{"compound": "Zr3Zn3N", "space_group": "Fd-3m", "system": "Sb_Zn center (12-fold site), 1 in 12", "method": "DFT-HSE06", "density of states within about 0.4 eV of the Fermi energy [states/eV per atom]": 0.484}
{"compound": "MgRh4In3", "space_group": "I4/mmm", "system": "Tl_In center (site 1 of 2), 8.33% Tl", "method": "r2SCAN+SOC", "density of states within about 0.4 eV of the Fermi energy [states/eV per atom]": 0.248}
{"compound": "TiMo3Se2Te6", "space_group": "P3m1", "system": "neutral V_Mo center (site 3 of 3), 36-atom cell", "method": "DFT (LDA)", "density of states within about 0.4 eV of the Fermi energy [states/eV per atom]": 0.516}
{"compound": "Cr3Si-type Ti3Pt", "system": "Ir_Ti center, 1 in 24", "method": "DFT-HSE06", "density of states within about 0.4 eV of the Fermi energy [states/eV per atom]": 0.729}
{"compound": "La14YAl", "space_group": "P4/mmm", "method": "r2SCAN+rVV10", "density of states within about 0.4 eV of the Fermi energy [states/eV per atom]": 1.430}
{"compound": "Rh12CoNi3", "space_group": "P4/mmm", "system": "Ir_Rh center (site 1 of 5), 8.33% Ir", "method": "rVV10", "density of states within about 0.4 eV of the Fermi energy [states/eV per atom]": 1.446, "spin polarisation near the Fermi level [%]": -2.80, "maximum spin magnetic moment on a single atom [μB]": 1.526}
{"compound": "Hf3Ti2Se10", "space_group": "P-3m1", "method": "rVV10", "density of states within about 0.4 eV of the Fermi energy [states/eV per atom]": 0.276}
{"compound": "Ba4Ag3Cu", "space_group": "Pmm2", "method": "DFT-PBEsol", "density of states within about 0.4 eV of the Fermi energy [states/eV per atom]": 0.751}
{"compound": "Ru2NiCuAl2", "space_group": "P4mm", "method": "r2SCAN+rVV10", "density of states within about 0.4 eV of the Fermi energy [states/eV per atom]": 0.863}
{"compound": "Au3In4", "space_group": "I-43d", "system": "neutral In-on-Au antisite, 28-atom cell", "method": "r2SCAN+SOC", "density of states within about 0.4 eV of the Fermi energy [states/eV per atom]": 0.329}
{"compound": "Pd3AgZn", "space_group": "C2/m", "method": "DFT-HSE06", "density of states within about 0.4 eV of the Fermi energy [states/eV per atom]": 0.243}
{"compound": "Ba2CaMg3", "space_group": "P4/mmm", "system": "Hf_Ca center, 1 in 4", "method": "r2SCAN+SOC", "density of states within about 0.4 eV of the Fermi energy [states/eV per atom]": 0.912}
{"compound": "Y2Pd3Pt3Si", "space_group": "P1", "method": "optB86b-vdW", "density of states within about 0.4 eV of the Fermi energy [states/eV per atom]": 0.311}
{"compound": "Nb2W4C3N3", "space_group": "P3m1", "method": "TPSS", "density of states within about 0.4 eV of the Fermi energy [states/eV per atom]": 0.272}
{"compound": "iron monoboride", "space_group": "Cmcm", "system": "Bi_Fe center, 1 in 12", "method": "mBEEF", "density of states within about 0.4 eV of the Fermi energy [states/eV per atom]": 0.498, "spin polarisation near the Fermi level [%]": -31.42, "net magnetic moment of the simulation cell (spin only) [μB]": 19.28, "maximum spin magnetic moment on a single atom [μB]": 2.188}
{"compound": "γ2-Mn5Al8", "system": "Pd_Mn center (next to 6 Al and 6 Mn), 1 in 10", "method": "optB88-vdW", "density of states within about 0.4 eV of the Fermi energy [states/eV per atom]": 0.743, "spin polarisation near the Fermi level [%]": -15.01, "net magnetic moment of the simulation cell (spin only) [μB]": 19.63, "maximum spin magnetic moment on a single atom [μB]": 2.718}
{"compound": "In3Al2As5", "space_group": "C2/m", "system": "neutral In_Al center, 30-atom cell", "method": "DFT-PBEsol", "density of states within about 0.4 eV of the Fermi energy [states/eV per atom]": 0.459}
{"compound": "Sr2Pd3AsP2", "space_group": "Immm", "system": "neutral Sr_Pd center (site 1 of 4), 32-atom cell", "method": "rev-vdW-DF2", "density of states within about 0.4 eV of the Fermi energy [states/eV per atom]": 0.350}
{"compound": "La14InSn", "space_group": "P4/mmm", "system": "neutral In interstitial, 32-atom cell", "method": "DFT-PBEsol", "density of states within about 0.4 eV of the Fermi energy [states/eV per atom]": 1.297}
{"compound": "Fe5CoPd2Ni2", "space_group": "P4/mmm", "system": "Mn_Fe center (next to 4 Co, 4 Fe and 4 Ni), 20% Mn", "method": "MS-PBEl", "density of states within about 0.4 eV of the Fermi energy [states/eV per atom]": 0.655, "spin polarisation near the Fermi level [%]": -53.22, "net magnetic moment of the simulation cell (spin only) [μB]": 19.58, "maximum spin magnetic moment on a single atom [μB]": 3.465}
{"compound": "Ta2NbB6", "space_group": "P-31m", "system": "neutral V_B center, 27-atom cell", "method": "TPSS", "density of states within about 0.4 eV of the Fermi energy [states/eV per atom]": 0.270}
{"compound": "Nb4Ir5", "space_group": "I4/mmm", "method": "TM", "density of states within about 0.4 eV of the Fermi energy [states/eV per atom]": 0.721}
{"compound": "Pd2NiTe6", "space_group": "P-31m", "system": "neutral V_Pd center, 27-atom cell", "method": "DFT (LDA)", "density of states within about 0.4 eV of the Fermi energy [states/eV per atom]": 0.528}
{"compound": "Ga2SbS4", "space_group": "I4/m", "system": "As_Sb center, 1 in 4", "method": "DFT (LDA)", "remark": "doubtful: the average over energy may be far from the value at the Fermi level itself, and can even change the other way", "density of states within about 0.4 eV of the Fermi energy [states/eV per atom]": 0.377}
{"compound": "B1 hafnium nitride", "system": "Cd_Hf center, 12.5% Cd", "method": "MS1", "density of states within about 0.4 eV of the Fermi energy [states/eV per atom]": 0.274}
{"compound": "Hf5ZrRu6", "space_group": "Cmmm", "system": "neutral Zr_Hf center (site 3 of 3), 36-atom cell", "method": "DFT-PBEsol", "density of states within about 0.4 eV of the Fermi energy [states/eV per atom]": 0.291}
{"compound": "Sc2Co3Ga", "space_group": "R-3m", "system": "Ti_Sc center, 1 in 8", "method": "PBEsol+SOC", "density of states within about 0.4 eV of the Fermi energy [states/eV per atom]": 1.233}
{"compound": "Ca2YAu3", "space_group": "C2/m", "method": "DFT-PBEsol", "density of states within about 0.4 eV of the Fermi energy [states/eV per atom]": 0.589}
{"compound": "Mg5Pd", "space_group": "P4/mmm", "method": "HSEsol", "density of states within about 0.4 eV of the Fermi energy [states/eV per atom]": 0.304}
{"compound": "SrIrZnO5", "space_group": "C2/c", "system": "neutral V_O center (site 1 of 3), 32-atom cell", "method": "DFT-PBEsol", "density of states within about 0.4 eV of the Fermi energy [states/eV per atom]": 0.574, "spin polarisation near the Fermi level [%]": 2.16, "net magnetic moment of the simulation cell (spin only) [μB]": 0.283, "maximum spin magnetic moment on a single atom [μB]": 0.349}
{"compound": "Ca2AuGe2", "space_group": "C2/m", "system": "Sr substituting for Ca (11-fold site), 1 in 12", "method": "DFT-r2SCAN", "density of states within about 0.4 eV of the Fermi energy [states/eV per atom]": 0.281}
{"compound": "Hf3Rh2PdGaAl2", "space_group": "Cm", "method": "DFT-HSE06", "density of states within about 0.4 eV of the Fermi energy [states/eV per atom]": 0.280}